First-principles data

Formula	Case	Theory	Remark	Result
amorphous InGaZnO4 (cooled at 3 K/ps)	In atom (bonded to 5 O at 2.00 to 2.28 Å), defect-free, quenched sample 2	r2SCAN with semicore states	such values missed their lab check, which had only other elements; a learned potential made the glass	quadrupole coupling constant C_Q of ¹¹⁵In -354 MHz
F-terminated Si$_{0.5}$Ge$_{0.5}$(100)-(2×1) surface with one F per dimer atom	etch step (*Si)2(*SiF)GeF → the surface without it + GeF2(g) (GeF2 leaving, with its neighbour's F), one Ge at the site coordinated before the step to F at 1.74 Å and Si at 2.40, 2.41 and 2.46 Å, 1.22 nm² simulation cell	rev-vdW-DF2//r2SCAN+rVV10	r2SCAN+rVV10 missed its lab check on barriers; for the first to leave a perfect terrace; one random arrangement of the alloy; other bonds change too; the products lie above the transition state; the saddle covers only part of the step	overall barrier including desorption (largest rise from any state to a later one) 3.37 eV